Computed values

Q: What does r2SCAN meta-GGA give for tetragonal La5In4Ga (P4/mmm, No. 123)?
A: The interband ε2 (0.5 eV) is 23, the interband ε2 (0.75 eV) is 42, the interband ε2 (1 eV) is 50, the interband ε2 (1.25 eV) is 43, the interband ε2 (1.5 eV) is 33 and the interband ε2 (2 eV) is 23.

Task: estimate the r2SCAN meta-GGA result for tetragonal VMoCr2 (P4/mmm, No. 123).
Answer: interband ε2 (3 eV) 29 and interband ε2 (5 eV) 13

Task: estimate the r2SCAN meta-GGA result for hexagonal Y3Ge3Si2 (P-62m, No. 189).
Answer: interband ε2 (0.5 eV) 57, interband ε2 (0.75 eV) 30, interband ε2 (1 eV) 28, interband ε2 (1.25 eV) 23, interband ε2 (1.5 eV) 27 and interband ε2 (2 eV) 24

Task: estimate the r2SCAN meta-GGA result for hexagonal La3Rh2PdSn3 (P-62m, No. 189).
Answer: interband ε2 (3 eV) 17 and interband ε2 (5 eV) 9.2

Task: estimate the r2SCAN meta-GGA result for tetragonal NbWRhIr (I-4m2, No. 119).
Answer: interband ε2 (0.5 eV) 45, interband ε2 (0.75 eV) 15, interband ε2 (1 eV) 13, interband ε2 (1.25 eV) 16, interband ε2 (1.5 eV) 20 and interband ε2 (2 eV) 36

Q: What does r2SCAN meta-GGA give for tetragonal W2RhPt (P4/mmm, No. 123)?
A: The interband ε2 (0.5 eV) is 28, the interband ε2 (0.75 eV) is 31, the interband ε2 (1 eV) is 32, the interband ε2 (1.25 eV) is 35, the interband ε2 (1.5 eV) is 38 and the interband ε2 (2 eV) is 36.

Q: What does r2SCAN meta-GGA give for hexagonal TaAl5 (P6_322, No. 182)?
A: The interband ε2 (0.5 eV) is 60, the interband ε2 (0.75 eV) is 39, the interband ε2 (1 eV) is 32, the interband ε2 (1.25 eV) is 31, the interband ε2 (1.5 eV) is 31 and the interband ε2 (2 eV) is 27.

Task: estimate the r2SCAN meta-GGA result for orthorhombic Zr3RuIr2 (Cmmm, No. 65).
Answer: interband ε2 (3 eV) 17 and interband ε2 (5 eV) 13

Q: What does r2SCAN meta-GGA give for tetragonal Ag9Zn2Ga (P4/mmm, No. 123)?
A: The interband ε2 (0.5 eV) is 91, the interband ε2 (0.75 eV) is 34, the interband ε2 (1 eV) is 17, the interband ε2 (1.25 eV) is 11, the interband ε2 (1.5 eV) is 9.0 and the interband ε2 (2 eV) is 6.1.

Q: What does r2SCAN+rVV10 give for PtIrTe3 (R-3m)?
A: The interband ε2 (3 eV) is 14 and the interband ε2 (5 eV) is 7.3.

Q: What does r2SCAN meta-GGA give for Y3Ni2Ga7 (Cmmm)?
A: The interband ε2 (3 eV) is 13 and the interband ε2 (5 eV) is 8.9.

Q: What does r2SCAN meta-GGA give for SrCaMg4Pt2 (Amm2)?
A: The interband ε2 (3 eV) is 6.5 and the interband ε2 (5 eV) is 2.9.

Task: estimate the r2SCAN meta-GGA result for tetragonal Ca5Cu2Zn (I4/mcm, No. 140).
Answer: interband ε2 (3 eV) 2.9 and interband ε2 (5 eV) 3.2

Q: What does r2SCAN meta-GGA give for tetragonal Sc2ZrPt9 (P4/mmm, No. 123)?
A: The interband ε2 (0.5 eV) is 12, the interband ε2 (0.75 eV) is 24, the interband ε2 (1 eV) is 17, the interband ε2 (1.25 eV) is 18, the interband ε2 (1.5 eV) is 21 and the interband ε2 (2 eV) is 36.

Task: estimate the r2SCAN meta-GGA result for cubic ThHg2Cd (Fm-3m, No. 225).
Answer: interband ε2 (0.5 eV) 142, interband ε2 (0.75 eV) 54, interband ε2 (1 eV) 33, interband ε2 (1.25 eV) 20, interband ε2 (1.5 eV) 16 and interband ε2 (2 eV) 15

Q: What does r2SCAN meta-GGA give for monoclinic Zr3NbSb (C2/m, No. 12)?
A: The interband ε2 (0.5 eV) is 52, the interband ε2 (0.75 eV) is 48, the interband ε2 (1 eV) is 43, the interband ε2 (1.25 eV) is 34, the interband ε2 (1.5 eV) is 36 and the interband ε2 (2 eV) is 26.

Task: estimate the r2SCAN meta-GGA result for cubic HfTiZn2 (Fm-3m, No. 225).
Answer: interband ε2 (0.5 eV) 51, interband ε2 (0.75 eV) 36, interband ε2 (1 eV) 32, interband ε2 (1.25 eV) 28, interband ε2 (1.5 eV) 28 and interband ε2 (2 eV) 22

Q: What does r2SCAN meta-GGA give for tetragonal ZrInGa2 (P4/mmm, No. 123)?
A: The interband ε2 (0.5 eV) is 42, the interband ε2 (0.75 eV) is 37, the interband ε2 (1 eV) is 38, the interband ε2 (1.25 eV) is 30, the interband ε2 (1.5 eV) is 25 and the interband ε2 (2 eV) is 20.

Q: What does r2SCAN meta-GGA give for tetragonal Mg8ZnIn5 (I-4, No. 82)?
A: The interband ε2 (3 eV) is 5.6 and the interband ε2 (5 eV) is 1.2.

Task: estimate the r2SCAN meta-GGA result for orthorhombic W3CoB3 (Cmcm, No. 63).
Answer: interband ε2 (0.5 eV) 88, interband ε2 (0.75 eV) 58, interband ε2 (1 eV) 50, interband ε2 (1.25 eV) 38, interband ε2 (1.5 eV) 33 and interband ε2 (2 eV) 27

Task: estimate the r2SCAN meta-GGA result for orthorhombic RhPd3Pt4 (Immm, No. 71).
Answer: interband ε2 (0.5 eV) 159, interband ε2 (0.75 eV) 66, interband ε2 (1 eV) 40, interband ε2 (1.25 eV) 30, interband ε2 (1.5 eV) 24 and interband ε2 (2 eV) 16

Task: estimate the r2SCAN meta-GGA result for LaMgZn (P-6m2).
Answer: interband ε2 (0.5 eV) 65, interband ε2 (0.75 eV) 57, interband ε2 (1 eV) 48, interband ε2 (1.25 eV) 35, interband ε2 (1.5 eV) 33 and interband ε2 (2 eV) 18

Task: estimate the r2SCAN meta-GGA result for trigonal Hf3TiIn2C2 (P3m1, No. 156).
Answer: interband ε2 (3 eV) 13 and interband ε2 (5 eV) 11

Task: estimate the r2SCAN meta-GGA result for cubic MgTaRhIr (F-43m, No. 216).
Answer: interband ε2 (3 eV) 17 and interband ε2 (5 eV) 13

Q: What does r2SCAN meta-GGA give for orthorhombic Ba3SrAg4 (Pmm2, No. 25)?
A: The interband ε2 (0.5 eV) is 34, the interband ε2 (0.75 eV) is 33, the interband ε2 (1 eV) is 26, the interband ε2 (1.25 eV) is 19, the interband ε2 (1.5 eV) is 13 and the interband ε2 (2 eV) is 8.4.

Q: What does r2SCAN meta-GGA give for tetragonal Sc2MgPd4Al (P4/mmm, No. 123)?
A: The interband ε2 (3 eV) is 7.6 and the interband ε2 (5 eV) is 8.5.

Task: estimate the r2SCAN meta-GGA result for tetragonal Sc5Ru4Cd (P4/mmm, No. 123).
Answer: interband ε2 (0.5 eV) 56, interband ε2 (0.75 eV) 22, interband ε2 (1 eV) 11, interband ε2 (1.25 eV) 6.9, interband ε2 (1.5 eV) 8.0 and interband ε2 (2 eV) 12

Q: What does r2SCAN+rVV10 give for orthorhombic Ba3Bi2O (Cmcm, No. 63)?
A: The interband ε2 (3 eV) is 6.2 and the interband ε2 (5 eV) is 5.8.

Task: estimate the r2SCAN meta-GGA result for hexagonal Ti2Mn3Si (P6_3/mmc, No. 194).
Answer: interband ε2 (0.5 eV) 57, interband ε2 (0.75 eV) 45, interband ε2 (1 eV) 46, interband ε2 (1.25 eV) 40, interband ε2 (1.5 eV) 35 and interband ε2 (2 eV) 25

Q: What does r2SCAN meta-GGA give for tetragonal Zr2NiCu3Si4 (P-4m2, No. 115)?
A: The interband ε2 (3 eV) is 15 and the interband ε2 (5 eV) is 10.

Q: What does r2SCAN meta-GGA give for AgSnSe2 (R-3m)?
A: The interband ε2 (3 eV) is 12 and the interband ε2 (5 eV) is 7.5.

Q: What does r2SCAN+rVV10 give for orthorhombic La2NiAs (Cmcm, No. 63)?
A: The interband ε2 (3 eV) is 10 and the interband ε2 (5 eV) is 6.1.